First-principles data

[r2SCAN+D3(BJ)+SOC] Cu2PS4 (No. 121), P-site Sb (Sb_P), 1 in every 8 substituted (remark: doubtful: it includes the strain energy of another functional's geometry): ΔE_sub = 1.0 eV
[r2SCAN+rVV10] YSc3Sb4 (No. 65), Sc-site Ca (Ca_Sc) (site 1 of 2), 1 in every 12 substituted (remark: doubtful: it includes the strain energy of another functional's geometry): ΔE_sub = 0.5 eV
[MACE-MPA-0 (machine-learned potential)] Ba2RhAgN (No. 123), N-site P (P_N), 1 in every 6 substituted: ΔE_sub = -0.9 eV
[DFT-PBEsol] TaIrSi (No. 62), Ta-site Ti (Ti_Ta), 1 in every 8 substituted: ΔE_sub = -0.6 eV
[DFT-PBEsol] La2Ni4AuSb3 (No. 115), Au-site Cd (Cd_Au), 1 in every 4 substituted: ΔE_sub = 0.3 eV
[DFT (LDA)] Ti3ZnAl2 (P4/mmm), Si substituting for Al, 1 in 18 (remark: doubtful: it includes the strain energy of another functional's geometry): ΔE_sub = -0.4 eV
[optPBE-vdW] Cs4Au3Ag (Pmm2), Pd substituting for Ag, 1 in 4 (remark: doubtful: it includes the strain energy of another functional's geometry): ΔE_sub = 0.5 eV
[MACE-MPA-0 (machine-learned potential)] TiRh3 (Pm-3m), Ag substituting for Rh, 1 in 24: ΔE_sub = 1.1 eV
[r2SCAN+D4] Cd3Hg5Se8 (No. 6), Cd-site In (In_Cd) (site 1 of 3), 1 in every 6 substituted: ΔE_sub = 0.4 eV
[DFT-PBEsol] Y2ScAlN4 (No. 12), Y-site La (La_Y), 1 in every 8 substituted (remark: doubtful: the cells may differ in a second way, such as a distortion that only some of them made, so their differences needn't come from the stated change): ΔE_sub = 1.7 eV
[DFT-PBEsol] θ-TaN (No. 187), Ta-site Ga (Ga_Ta), 1 in every 18 substituted: ΔE_sub = 4.2 eV
[r2SCAN+rVV10] TiNbMnRu (P4mm), Re substituting for Mn, 1 in 8: ΔE_sub = -0.5 eV
[DFT-HSE06] IrPd3Al4 (R3), Pt substituting for Ir, 1 in 4: ΔE_sub = -0.6 eV
[DFT (LDA)] Ca2RuIr3Si4 (P-4m2), La substituting for Ca, 1 in 8 (remark: doubtful: it includes the strain energy of another functional's geometry): ΔE_sub = -0.6 eV
[DFT-r2SCAN] SnGe4Se2Te3 (No. 160), Se-site Bi (Bi_Se) (site 1 of 2), 1 in every 8 substituted: ΔE_sub = 1.1 eV
[DFT-HSE06] Sr2AuAg3Al4 (No. 21), Al-site Si (Si_Al) (site 2 of 3), 1 in every 12 substituted: ΔE_sub = 0.4 eV
[DFT-r2SCAN] Rh6B2Sn3Bi2 (P-62m), Fe substituting for Rh, 1 in 12: ΔE_sub = 1.7 eV
[DFT-HSE06] CaPt3B (P4mm), S substituting for B, 1 in 8 (remark: doubtful): ΔE_sub = -0.2 eV
[PET-OMat-S+D3(BJ) (machine-learned potential)] SbP5 (No. 8), P-site Ge (Ge_P) (site 2 of 5), 1 in every 30 substituted: ΔE_sub = 0.0 eV
[DFT-PBEsol] Al4PAsSb2 (No. 160), Al-site Ge (Ge_Al) (next to 1 As and 3 P), 1 in every 16 substituted: ΔE_sub = 1.4 eV
[DFT-PBEsol] Sn5Ge6Si5 (P1), As substituting for Ge (site 5 of 6), 1 in 12: ΔE_sub = 0.3 eV
[DFT-PBEsol] Ru2CoAl3 (No. 69), Al-site Zn (Zn_Al) (next to 2 Co and 6 Ru), 1 in every 12 substituted: ΔE_sub = 1.6 eV
[r2SCAN+SOC] AlB2PAs2 (No. 44), As-site S (S_As), 1 in every 18 substituted: ΔE_sub = 1.1 eV
[r2SCAN+D3(BJ)] Nb2Mo2S3Se5 (No. 8), Se-site As (As_Se) (site 1 of 5), 1 in every 15 substituted: ΔE_sub = 1.6 eV
[DFT-r2SCAN] Mg2ScPd2 (P-3m1), Zn substituting for Mg, 1 in 12: ΔE_sub = 0.2 eV
[MS0] BaI2O6 (No. 15), Ba-site La (La_Ba), 1 in every 4 substituted (remark: doubtful: it includes the strain energy of another functional's geometry): ΔE_sub = -0.1 eV
[DFT-PBEsol] Pb3Cd5S6Te2 (No. 8), S-site Se (Se_S) (site 2 of 6), 1 in every 12 substituted: ΔE_sub = 0.2 eV
[MS-PBEl] Ag3AsO4 (No. 218), As-site W (W_As), 1 in every 4 substituted: ΔE_sub = -2.4 eV
[DFT-r2SCAN] scheelite-type SrMoO4 (No. 88), Mo-site Gd (Gd_Mo), 1 in every 4 substituted (remark: doubtful: it includes the strain energy of another functional's geometry): ΔE_sub = 5.0 eV
[DFT-r2SCAN] Föppl-structure LiO, Li-site Sc (Sc_Li) (site 1 of 2), 1 in every 16 substituted: ΔE_sub = -3.8 eV
[BLYP] MnAl (P4/mmm), Pb substituting for Al, 1 in 16 (remark: doubtful: it includes the strain energy of another functional's geometry): ΔE_sub = 3.0 eV
[r2SCAN+SOC] V5S4 (I4/m), Na substituting for V (7-fold site), 1 in 15 (remark: doubtful: it includes the strain energy of another functional's geometry): ΔE_sub = 1.4 eV